DD-r2SCAN + one-dimensional multiphonon theory with HSE06 coupling run on β-Si3N4 in P63/m, Sb on N's site, on the N site with 3 Si neighbours at a mean 1.74 Å, net spin 1 μB at charge -3 and 0 μB at charge -4 (remark: it has rearranged away from the named sites; one charge is never the lowest (negative U); an unsure charge correction; the repulsion is overstated; such values missed their lab check badly, and real capture can be far faster) finished: direct MPE electron capture cross section at 300 K (initial charge -3) = 1.2e-21 cm²
HISS + one-dimensional multiphonon theory with HSE06 coupling run on monoclinic HfO2 in P21/c, Co on Hf's site, net spin 3 μB at charge +2 and 2 μB at charge +1, in a metastable form at charge +2 (remark: the same atoms are lower as another defect; the spin is unsure; the host also self-traps holes; such values missed their lab check badly, and real capture can be far faster) finished: hole capture cross-section σ_p at 300 K via direct multiphonon emission, defect charge q = +1 before capture = 1.1e-17 cm²
HSE06 + one-dimensional multiphonon theory run on 4H-SiC in P63mc, interstitial Au, net spin 1 μB at charge 0 and 0 μB at charge -1, in a metastable form at charge 0 (remark: one charge is never the lowest (negative U); such values missed their lab check badly, and real capture can be far faster) finished: direct MPE electron capture cross section at 300 K (initial charge 0) = 3e-16 cm², direct MPE electron capture cross section at 150 K (initial charge 0) = 2.4e-16 cm², direct MPE electron capture cross section at 450 K (initial charge 0) = 4.4e-16 cm², C_n (300 K, direct multiphonon capture, defect charge q = 0 before capture) = 5.9e-09 cm³/s, E_a of the electron capture cross section around 300 K, defect initially in charge state 0 = 0.02 eV